DFT results

Compound; Space group; Case; Theory; Remark; Result; experimental value
HfZn8(100) surface; I4/mmm; film 8.3 angstroms in thickness; HSE06; doubtful: it includes the strain energy of another functional's geometry; surface energy σ 1.0 J/m^2; -
Sc10In3Sb3; P-62m; neutral Sb vacancy, 32-site supercell, all Δμ = 0 relative to the elemental phases; HSE06; doubtful: it includes the strain energy of another functional's geometry; formation energy 4.1 eV; -
NbSi(001) surface; P213; film 5.0 angstroms in thickness; HSE12s+SOC; doubtful: it includes the strain energy of another functional's geometry; surface energy σ 2.1 J/m^2; -
Pd2Cu4Ag; Cm; -; SOGGA; -; V/N 13 Å3/atom; -
SiO2; P6322; Be dopant on a Si site, 1 in every 12 substituted; HSE06; doubtful: the cell's symmetry or starting geometry may have kept it from a lower structure; "calculated maximum gap around the Fermi energy 5.395 eV; calculated ε(lowest unoccupied) − ε(highest occupied) 1.283 eV; maximum atom-resolved spin moment 0.454 μ_B"; undoped SiO2 (amorphous): band gap = 8.9 eV (approximate)
LuBiO4(010) surface; C2/c; film 10.9 angstroms in thickness; HSEsol+SOC; doubtful: it includes the strain energy of another functional's geometry; surface energy σ 1.4 J/m^2; -
Al5BN3As3; P3m1; neutral N vacancy (site 1 of 3), calculated in a cell of 48 atoms; HSE12s; -; average DOS within approximately ±0.4 eV of the Fermi level 0.105 states/eV per atom; -
Re2SeTe3; P-1; isolated sheet, 1 monolayer; HSE06+D3; -; cleavage energy Ecl 0.3 J/m^2; -
Zn3SSeTe(100) surface; Imm2; film 4.0 angstroms in thickness; LDA; -; calculated smallest direct gap 2.027 eV; -
Ag4Cu(001) surface; Cmcm; film 4.0 angstroms in thickness; HSE06; doubtful: the k-mesh, or the interpolation on it, may be too coarse; average DOS within approximately ±0.2 eV of the Fermi level 0.337 states/eV per atom; -
BaPd2Ge; P63/mmc; -; BLYP; doubtful: it includes the strain energy of another functional's geometry; enthalpy of formation -0.6 eV atom⁻¹; -
AgAl3(010) surface; Pmmn; film 8.0 angstroms in thickness; v2-sregTM; -; electron work function 4.4 eV; -
TiNi2Al5; I4/mmm; neutral He in an interstitial position, calculated in a cell of 32 atoms; HSE06; -; average DOS within approximately ±0.4 eV of the Fermi level 0.244 states/eV per atom; -
Pt2ZnGe2(11-20) surface; P-3m1; film 8.6 angstroms in thickness; r²SCAN+SOC; -; calculated energy band gap 0.0 eV; -
Hf2Zr4TiN7; Cm; neutral N vacancy (site 6 of 7), 42-site supercell, all Δμ = 0 relative to the elemental phases; r2SCAN; -; formation energy 3.6 eV; -
BeZnTe2; Pmc21; -; WC; -; harmonic mean of the directional hole effective masses 0.315 m0; -
Pd2InGa; P63/mmc; (11-20) surface, 8.3 Å film; WC; doubtful: it includes the strain energy of another functional's geometry; surface energy σ 1.3 J/m^2; -
CdHg4Te5; Imm2; -; r²SCAN-L; doubtful: it includes the strain energy of another functional's geometry; enthalpy of formation -0.2 eV atom⁻¹; -
WCo(11-20) surface; R-3m; film 5.4 angstroms in thickness; r2SCAN; -; "mean nearest-neighbour (NN) spacing 2.458 Å; vertical distance between the film's topmost and bottommost nuclei 3.573 Å; minimum interatomic distance 2.405 Å"; -
Hg4SSe3; P3m1; -; r2SCAN; -; "lattice constant a 4.332 Å; c-axis lattice parameter 14.19 Å"; -
Ta2NbMoC3; R3m; -; LDA; -; average DOS within approximately ±0.4 eV of the Fermi level 0.439 states/eV per atom; -
BaPd2InAl; P4/nmm; (100) surface, 6.8 Å film; r2SCAN; -; "mean nearest-neighbour (NN) spacing 2.716 Å; vertical distance between the film's topmost and bottommost nuclei 4.771 Å; minimum interatomic distance 2.434 Å"; -
K2Li2TiS4; P1; -; PBEsol; -; enthalpy of formation -1.3 eV atom⁻¹; -
Hf4Zr4CN; C2/m; -; PET-OMAD-S (machine-learned potential); -; bulk modulus B0 112 GPa; -